Task: estimate the SevenNet-l3i5 (machine-learned potential) result for a S atom occupying a N lattice site in layered hexagonal AlN (P6₃/mmc, #194) (substitution level 1/24).
Answer: substitution energy 3.9 eV